{"formula": "gas-phase dissociative electron attachment e⁻ + BEt3 → BEt2 + C2H5⁻", "xc": "PBE0-D3(BJ)//ωB97X-D3(BJ)", "remark": "not checked against measurements", "minimum energy thermochemically required for the reaction at 0 K [eV]": 4.48}
{"formula": "the gas-phase dissociative electron attachment e⁻ + SiCl2(SMe2) → SiCl2⁻ + Me2S", "xc": "CCSD(T)//ωB97X-D3(BJ)", "remark": "not checked against measurements", "minimum energy thermochemically required for the reaction at 0 K [eV]": -0.46}
{"formula": "gas-phase dissociative ionization e⁻ + AlH(SMe) → Al(SMe)⁺ + H + 2 e⁻", "xc": "PBE0-D3(BJ)//ωB97X-D3(BJ)", "remark": "not checked against measurements", "minimum energy thermochemically required for the reaction at 0 K [eV]": 9.95}
{"formula": "the gas-phase ion-pair formation e⁻ + SnClI → SnCl⁺ + I⁻ + e⁻", "xc": "CCSD(T)//ωB97X-D3(BJ)", "remark": "not checked against measurements", "minimum energy thermochemically required for the reaction at 0 K [eV]": 6.87}